Calculated properties

r2SCAN meta-GGA predicts that the Σ55 (756)[11-2] symmetric tilt grain boundary in fcc Al has a r_max of interstitial sites (site centre to nearest nucleus) of 2.35 Å. r2SCAN meta-GGA predicts that the Σ9 (114)[1-10] symmetric tilt grain boundary in bcc W has a r_max of interstitial sites (site centre to nearest nucleus) of 2.22 Å. r2SCAN meta-GGA predicts that the fcc Ir Σ59(71̄3)/[112̄] symmetric tilt boundary has a r_max of interstitial sites (site centre to nearest nucleus) of 2.23 Å. r2SCAN meta-GGA gives the Σ25 (534)[11-2] symmetric tilt grain boundary in CsCl-type NiAl a r_max of interstitial sites (site centre to nearest nucleus) of 1.94 Å. r2SCAN meta-GGA predicts that a Σ3 asymmetric tilt grain boundary joining (441) and (225) planes about a [11̄0] tilt axis in CsCl-type RuAl has a r_max of interstitial sites (site centre to nearest nucleus) of 2.09 Å.